When a free Ti⁰ atom (lowest spin-unrestricted state found) is calculated with scalar-relativistic Hartree-Fock, the net number of unpaired spins is 2.
When a Zn atom (neighbours O at 1.94, 1.97, 1.99 and 2.16 Å; H at 1.77 Å; nearest metal Zn at 2.69 Å; 1.77 Å from the defect) at interstitial H (charge 0; as H on metal; nearest metals Zn at 1.8 Å, Zn at 1.8 Å, Zn at 2.6 Å, Zn at 2.7 Å and Zn at 3.1 Å) in amorphous gallium zinc oxide with an atomic Ga:Zn ratio of 1:5 is calculated with LAK on r²SCAN geometries (remark: a learned potential made the glass; the structure isn't a minimum in HSE06; the isotropic part lacks core polarization; this form is never the stable one in HSE06), the zinc-67 isotropic hyperfine constant is -50.0 MHz, the principal value of A(⁶⁷Zn) with the smallest magnitude is -33.8 MHz, the ⁶⁷Zn hyperfine tensor eigenvalue of second-largest magnitude is -53.6 MHz and the largest-magnitude principal value of the ⁶⁷Zn hyperfine tensor is -62.7 MHz.
When P on Si's site in β-Si3N4 (P63/m) (charge 0, spin 1/2, about C1 symmetry, nucleus: Si with 4 N at 1.73 Å, 4.9 Å from the atom with the most spin) is calculated with r²SCAN on HSE06 geometries (remark: this charge is never the stable one; the isotropic part lacks core polarization), the ²⁹Si isotropic hyperfine coupling constant is -38.2 MHz and the anisotropic ²⁹Si hyperfine constant b (A∥ = a + 2b) is -1.93 MHz.
When Ta(NtBu)(NEt2)3 adsorbed on Si(100)-(2×1), with one Cl on each dimer atom (coverage 0.42 per nm², intact) is calculated with r²SCAN+rVV10 (remark: the gap nearly closes, so it's sensitive to the cell and method), the min. nonbonded d(H···Cl), H in adsorbate, Cl in surface is 2.76 Å and the maximum change in Ta–N bond length upon adsorption is 0.010 Å.
We ran r²SCAN-D4/SMD//B3LYP-D4 on the cleavage of the Zr–O bond of the zirconium silicate cluster model Zr(OH)₃-OSi(OH)₃ by OH⁻ in water (3 further explicit waters, etchant at 1 mol/L, hydrolysis) (remark: this method missed its lab check; the change with temperature is unreliable; the metal has fewer neighbors than in many solids, so may react far more easily than its film; the metal may hold too few waters; ωB97M-V's barriers on metals are below measured ones; forms with a further bridge, which can be much lower, were left out) and found that its log10 of the reaction rate per bond in 1/s from the Eyring equation at 80 °C with 1 M etchant is 6.8.
We ran r²SCAN+rVV10 on methoxytrimethylsilane adsorbed on TiN (100), bare (1.16 nm² cell) and found that its shortest oxygen–titanium distance, from the molecule to the surface is 2.37 Å and its net Bader charge on the adsorbed molecule is -0.07 e.
When ZrO₂:La,Si (antipolar Pbca, La = 12.5% of cations, Si = 6.25% of cations, compensating V_O = 3.12% of O sites) (stress-free, one quasi-random Zr26La4Si2O62 cell) is calculated with r²SCAN+rVV10, the effective coordination number of O is 2.9 and the average bond length of O is 2.094 Å.
When one Ca atom on suspended single-layer h-BN with a 21.8° tilt GB made of 5-7 rings, N-N bonded (where it lands from below) is calculated with r²SCAN+rVV10, the Ca Bader charge is 1.49 e, the Ca magnetic moment (Hirshfeld) is 0.00 μB, the total magnetic moment is 0 μB, the minimum Ca–N separation is 2.12 Å and the minimum Ca–B separation is 2.74 Å.
When CH₃CH₂CHCH₂(ads) → CH₃CHCHCH₂(ads) + H(ads) on the Mo(110) surface is calculated with rev-vdW-DF2, the C-H bond length in the transition state (breaking bond) is 1.55 Å, the transition-state imaginary-mode wavenumber with immobile slab atoms, sign dropped is 901 cm⁻¹, the net Bader charge of the adsorbate at the transition state is -0.89 e and the zero-point energy correction to the forward activation energy is -0.16 eV.
We ran HSE06 on r²SCAN geometries on an H atom (neighbours Ga at 1.61 Å (which has 3 O), Zn at 1.88 Å (3 O); nearest O at 2.70 and 2.78 Å) at an O vacancy holding one H (charge -1; as H on metal; the missing O was bonded to 1 Ga and 2 Zn; nearest metals Ga at 1.8 Å, Zn at 2.0 Å, Zn at 2.7 Å, Ga at 3.0 Å and Ga at 3.3 Å) in amorphous phase of InGaZnO₄ (3 K/ps quench) (remark: such values missed their lab check, which had only other elements; a learned potential made the glass; metals trap two of the electrons, and in HSE06 such forms are almost never as stable as charge +1; includes a lasting rearrangement of the glass) and found that its ²H C_Q is 0.059 MHz and its asymmetry parameter η of the electric field gradient tensor is 0.43.
We ran scalar-relativistic CCSD(T) on an isolated neutral V–Rh atom pair (lowest electronic state found, classical scattering by the repulsive part of the potential, by centre-of-mass energy) (remark: not checked against measurements; less sure, as one determinant describes the pair poorly) and found that its diffusion cross section at 100 eV is 3.64 Å², its diffusion cross section at 300 eV is 2.37 Å², its diffusion cross section at 1000 eV is 1.36 Å² and its diffusion cross section at 3000 eV is 0.706 Å².
When a C atom (bonded to 2 O and C, and to O of the surface) of intact adsorbed acetic acid on bare (001) surface of monoclinic HfO₂ (coverage 0.95 per nm²) is calculated with r²SCAN on r²SCAN+rVV10 geometries (remark: the surface is metastable, as it has a lower form; at best metastable, as a reacted form is lower; a bond of the surface opens), the Bader atomic charge q(C) in the electronic ground state is 1.58 e, the C Bader charge (core-hole state, incl. hole charge) is 0.45 e and the extra electrons in the adsorbate's Bader volumes with the core hole relative to the ground state (overestimate of charge transfer) is 0.72.
We ran B3LYP-D4/C-PCM with 12 explicit outer waters on the aqueous [Ge(HO₂)₃(OH)₃]²⁻ ion (octahedral, singlet, ligand bound by 3 O, protonated at O ×3; ligand, in any protonation state: peroxide) and found that its avg. d(Ge–O_ligand) is 1.949 Å, its mean Ge–OH bond distance is 1.892 Å, its number of solute–outer water hydrogen bonds with the solute as donor is 3 and its H-bond count with outer waters (solute as acceptor) is 10.
We ran scalar-relativistic r²SCAN on an isolated neutral O–Sn atom pair (lowest electronic state found) and found that its HOMO energy at 1.1 Å is -3.44 eV, its HOMO energy at 1.2 Å is -4.49 eV, its HOMO energy at 1.3 Å is -5.31 eV, its HOMO energy at 1.4 Å is -5.89 eV, its HOMO energy at 1.5 Å is -6.27 eV and its HOMO energy at 1.6 Å is -6.52 eV.
When CHCHC/TiSi(210) (Si termination, lattice parameters b < c < a) is calculated with rev-vdW-DF2, the nearest surface Ti distance from adsorbate C is 2.00 Å, the nearest surface Si distance from adsorbate C is 1.92 Å, the maximum C-C bond length within the adsorbate is 1.43 Å and the maximum C–H bond distance in the adsorbate is 1.11 Å.
When the reaction [C2F3O2]* + MoCl5 → Cl* + [C2F3O2]MoCl4 at a full inhibitor layer of CF3COOH (bound by CF3COOH + OH* → C2O2F3* + H2O; 3.4 per nm²) on amorphous SiO₂ with 4.1×10¹⁴ OH/cm² (1.45 nm² cell) is calculated with optB88-vdW//r²SCAN+rVV10 (remark: not checked against measurements; one patch of a glass that a learned potential made; the slab has a lower form), the TS energy relative to separated reactants is 0.90 eV, the transition-state energy relative to the adsorbed state is 1.65 eV, the adsorbed-product state energy with respect to the isolated reactants is -0.24 eV and the reaction energy to the fully separated products, referenced to the separated reactants is 0.35 eV.
We ran LC-ωPBE-D3(BJ)/SMD//B3LYP-D4 on aqueous germanium–germanium bond oxidation in the GeF₃–GeH₃ cluster model of Ge with peracetic acid as the oxidant (3 further explicit waters, etchant at 1 mol/L, an alternative to the lowest path found, multistep oxidation) (remark: this method missed its lab check; ωB97M-V's barriers for Ge and SiGe are far above those from measured etch rates) and found that its largest free energy barrier at 25 °C measured from the reactants or any preceding minimum is 114.0 kJ mol⁻¹.
We ran PBE0-D3(BJ)//ωB97X-D3(BJ) on the gas-phase dissociative ionization e⁻ + AlH3(PMe3) → AlH2(PMe3)⁺ + H + 2 e⁻ (remark: not checked against measurements) and found that its thermodynamic threshold (T = 0 K) is 8.72 eV.
We ran r2SCAN on substitutional Ta on the Hf site in ordered Hf₀.₅Zr₀.₅O₂ (Pc) (polar orthorhombic phase, Hf and Zr in alternate (001) planes, charge +1) (remark: such values missed their lab check) and found that its initial-state O 1s core-level binding energy shift relative to the pristine crystal for an atom 1.9 Å from the defect center is 0.70 eV, its oxygen 1s initial-state chemical shift in binding energy, referenced to the perfect lattice and averaged over the 2 atoms in the lower-valued of 2 distinct sets lying 2.0 Å from the centre of the defect is 0.43 eV, its initial-state chemical shift of the oxygen 1s binding energy, referenced to the perfect lattice, for the atom with the higher value of 2 distinct kinds lying 2.0 Å from the centre of the defect is 0.51 eV, its initial-state O 1s core-level binding energy shift relative to the pristine crystal for an atom 2.1 Å from the defect center is 0.44 eV, its initial-state O 1s core-level binding-energy shift relative to the perfect crystal, averaged over 2 atoms 2.2 Å from the defect center is 0.29 eV and its initial-state O 1s core-level binding energy shift relative to the pristine crystal for an atom 3.3 Å from the defect center is 0.12 eV.
We ran r²SCAN+rVV10 on the reaction N2H4(g) → N2H3* + H* (dissociative adsorption; N2H3 goes to the Al rest atom and H to the Al adatom) at an adatom and the nearest rest atom (bare Al and bare Al) on bare AlN(0001)-2×2 surface with Al adatoms (1.00 nm² cell) and found that its formed N-Al bond length in the final state (FS) is 1.89 Å and its formed H-Al bond length in the final state (FS) is 1.75 Å.
When interstitial H in gallium(III) phosphide (charge -1, C3v symmetry, local vibrational mode: the 2nd highest of 2, a bend or wag of H across its bond to Ga, 2-fold degenerate) is calculated with r2SCAN, the proportion of the vibrational mode's kinetic energy localised on the hydrogen of the defect is 0.97.
When HfCl4 adsorbed on a full inhibitor layer of 3-hexyne (bound by hexyne → C6H9* + ½ H2; 3.4 per nm²) on pristine Co(0001) (1.47 nm² cell) is calculated with transition-state theory on r²SCAN+rVV10 (remark: not checked against measurements; with estimated vibrations), the log10(k_des/s⁻¹) for molecular desorption at 150 °C is 12.8.
When a Zn atom (bonded to 4 O; 3.39 Å from the defect) at an O vacancy holding two H (charge +2; as one H on metal and a hydroxyl; the missing O was bonded to 1 In and 3 Zn; nearest metals Zn at 2.0 Å, Zn at 2.3 Å, Zn at 2.4 Å, In at 2.4 Å and Zn at 3.2 Å) in amorphous In-Zn oxide (In:Zn = 1:3) is calculated with HSE06 on r²SCAN geometries (remark: such values missed their lab check; a learned potential made the glass), the ⁶⁷Zn NQCC (C_Q) is 39.7 MHz.
We ran ωB97M-V/SMD//B3LYP-D4 on the second transition state in the aqueous oxidation of the Ge-H bond of Ge(SiH3)2F-H (a cluster model of SiGe) by peracetic acid (3 further explicit waters, etchant at 1 mol/L, multistep oxidation; at this point: Ge-O forms, H-O forms, Ge-H breaks and O-O breaks) (remark: probably too high, as this functional overestimates saddles with a long O-O bond) and found that its Wiberg bond order between the central Ge and the leaving H is 0.66, its IAO atomic charge at the Ge centre is 0.56 e, its IAO charge q(H) of the leaving atom is 0.01 e and its Wiberg bond index of the forming Ge–O bond is 0.11.